First-principles data

## FeCo$_9$ (P$\bar{6}$m2, hexagonal), +4.5% [1$\bar{1}$00] uniaxial strain, lateral dimensions fixed
DFT (PBE) results
density of states N(E) averaged over approximately E$_F$ ± 0.2 eV: 0.989 states/eV per atom
spin polarisation near the Fermi level: -67.43 %
highest spin magnetic moment among all atomic sites: 2.511 μB
strain energy E$_s$: 18.34 meV/atom
stress along the uniaxial loading direction (positive for tension): 11.57 GPa

## Pb$_2$HfSnO$_6$ (I4/m, tetragonal)
DFT (PBE) results
mass density: 9.551 g/cm³
avg. NN distance r$_{NN}$: 2.202 angstrom
lattice constant a: 5.803 angstrom
c lattice constant: 8.340 angstrom
average distance from the Sn site to its 6 nearest neighbors: 2.088 angstrom